Calculated properties

titanium disilicide (Fddd), randomly distributed Ge_Si substitutional defects, concentration 18% on the silicon sublattice, 11.9 per 100 sites overall by DFT-PBEsol -> shortest distance from Ge to the nearest Ge 2.58 Å, shortest distance from Ge to the nearest Ti 2.54 Å, shortest distance from Ge to the nearest Si 2.53 Å, shortest distance from Ti to the nearest Ti 3.15 Å, shortest distance from Ti to the nearest Si 2.52 Å, shortest distance from Si to the nearest Si 2.47 Å
cobalt disilicide (Fm-3m), randomly distributed Ge_Si substitutional defects, concentration 4% on the silicon sublattice, 2.9 per 100 sites overall by DFT-PBEsol -> shortest distance from Ge to the nearest Ge 2.70 Å, shortest distance from Ge to the nearest Co 2.33 Å, shortest distance from Ge to the nearest Si 2.66 Å, shortest distance from Co to the nearest Co 3.68 Å, shortest distance from Co to the nearest Si 2.26 Å, shortest distance from Si to the nearest Si 2.61 Å